Computed values

| Formula | Space group | Case | Method | Remark | Result | observed |
|---|---|---|---|---|---|---|
| RuNi2Si3 | P4/mmm | on the lattice of RuNi2Ga3 | MVS | - | electronic DOS in a window of about ±0.2 eV centered on the Fermi energy 0.313 states/eV per atom | - |
| SrMn2NAs | Cmcm | at the lattice parameters of CaMn2NAs | SOGGA | - | magnetic moment per atom 0.0 μ_B/atom | - |
| CoCN2 | P63/mmc | -1% biaxial strain in the (0001) plane | DFT (PBEsol) | - | volume 8 Å3/atom | - |
| Mn2Fe3 | Fmmm | at a pressure of 3 GPa | DFT (PBEsol) | - | electronic DOS in a window of about ±0.2 eV centered on the Fermi energy 1.323 states/eV per atom; spin polarization near the Fermi level 45.15 %; largest single-site spin moment (m_max) 2.207 Bohr magnetons | - |
| B3 BeSe | - | under biaxial strain of +1.6% in the (110) plane, other dimensions fixed | DFT (PBEsol) | - | computed E_gap 2.4 eV | unstrained BeSe (adamantine, F-43m): band gap 4.3 eV (300 K) |
| KCaI2Br | P1 | +1% isotropic strain within the (001) plane | PET-MAD-S 1.6+D3(BJ) (machine-learned potential) | - | volume 41 Å3/atom | - |
| Ta3Cr | P4/mmm | on the lattice of Ta3W | rSCAN | - | spin polarization near the Fermi level -36.30 %; largest single-site spin moment (m_max) 2.088 Bohr magnetons | - |
| NiP | Cmcm | at the lattice parameters of MoP | DFT (PBEsol) | without LO-TO splitting | highest phonon wavenumber at q = 0 (without LO–TO splitting) 213 cm^-1 | - |
| BaSrAl4 | Imm2 | - | r2SCAN meta-GGA | - | length of lattice vector a 4.886 Å; unit-cell edge length b 8.191 Å; cell parameter along the c axis 7.876 Å; mass density 3.507 g cm⁻³; average nearest-neighbour interatomic distance 2.964 Å | - |
| GaBP2 | P-4m2 | - | PBE0 | - | computed E_gap 1.7 eV | - |
| Y2Si3Ge | C2221 | - | rev-vdW-DF2 | - | electronic DOS in a window of about ±0.4 eV centered on the Fermi energy 0.391 states/eV per atom | - |
| HfZr2S5Se | P3m1 | - | rev-vdW-DF2 | - | CBM effective mass 0.58 m₀ | - |
| ordered AlP0.8Sb0.2 | I-4 | - | DFT (PBEsol) | - | volume 22 Å3/atom | - |
| Ti3TaIn2C2 | P3m1 | - | r2SCAN meta-GGA | - | formation energy from the elements -0.8 eV/atom | - |
| Mg3Hg3Se2S4 | Cm | at the lattice parameters of Cd3Hg3Se2S4 | optB88-vdW | - | computed E_gap 0.7 eV | - |
| BaBiSbO6 | P312 | - | WC | doubtful: it includes the strain energy of another functional's geometry | formation energy from the elements -1.7 eV/atom | - |
| Fe3Ni3Ga2 | Fmmm | - | DFT-LDA | doubtful: it includes the strain energy of another functional's geometry | alloy formation enthalpy from the Pm-3m parent compounds Fe3Ga and Ni3Ga 60.80 meV atom⁻¹ | - |
| BeCd3TeS3 | R3m | - | PBEsol+D3 | - | C33 114.1 GPa; C44 19.01 GPa; ν_VRH 0.354; longitudinal sound speed in the polycrystalline material 4.285 km s⁻¹; aggregate shear-wave velocity VS 2.036 km s⁻¹; Debye temperature from elastic constants 239.7 K | - |
| BiAsOS2 | Ima2 | - | DFT (PBEsol) | - | formation energy from the elements -0.4 eV/atom | - |
| CaLaPd2As2 | P-3m1 | +2.4% uniaxial strain along [11-20] | HSE12s+SOC | - | volume 22 Å3/atom | - |
| ordered ScTe0.5Se1.5 | P1 | -3% isotropic strain within the (010) plane | DFT (PBEsol) | - | E_strained − E_unstrained 10.17 meV atom⁻¹; average in-plane normal stress (+ tensile, − compressive) -2.346 GPa | - |
| Cu4Ni2Sn3Sb3 | R32 | +1% isotropic strain within the (11-20) plane | DFT (PBEsol) | - | electronic DOS in a window of about ±0.4 eV centered on the Fermi energy 0.407 states/eV per atom; E_strained − E_unstrained 1.750 meV atom⁻¹; average in-plane normal stress (+ tensile, − compressive) 1.453 GPa | - |
| PtIn2 | Fm-3m | under uniaxial strain of +0.75% in the [110] direction | DFT (PBEsol) | without LO-TO splitting | highest phonon wavenumber at q = 0 (without LO–TO splitting) 140 cm^-1 | - |
| Y2Se3 | R-3m | - | HSE06+D3 | - | computed minimum vertical band gap 3.215 eV | - |
| LiAuF2 | R-3m | - | DFT (PBEsol) | - | volume 12 Å3/atom | - |
| SnZrCl6 | R-3 | - | DFT-LDA | - | CBM effective mass 0.62 m₀ | - |
| ordered Hg0.25Cd0.75S0.5Se0.5 | R3m | - | r2SCAN meta-GGA | without LO-TO splitting | highest phonon wavenumber at q = 0 (without LO–TO splitting) 281 cm^-1 | - |
| Cr2IrAu5 | I4/mmm | - | MACE-MPA-0 (machine-learned potential) | - | Hill shear modulus 45.61 GPa; modulus of elasticity (Hill average) 124.8 GPa; highest Gamma-point phonon wavenumber of the calculated cell 191.9 cm^-1; alloy formation enthalpy from the Pm-3m parent compounds CrIr3 and CrAu3 117.5 meV atom⁻¹; ν_VRH 0.368; longitudinal sound speed in the polycrystalline material 3.717 km s⁻¹ | - |
| NiAs-type AlAs | - | +2% [0001] uniaxial strain, lateral dimensions fixed | DFT (PBEsol) | - | min. optical phonon freq. at Γ (imag. as negative) 144.0 cm^-1 | - |
| HgAl2 | Fm-3m | at the lattice parameters of AuAl2 | HSE06 hybrid DFT | - | computed E_gap 0.0 eV | - |
| MgGa4As4Se | R3m | at the lattice parameters of MgAl4As4Se | evGW0@r2SCAN | - | computed E_gap 1.5 eV | - |
| Mo2N | R-3m | - | DFT (PBEsol) | - | min. optical phonon freq. at Γ (imag. as negative) 140.1 cm^-1 | - |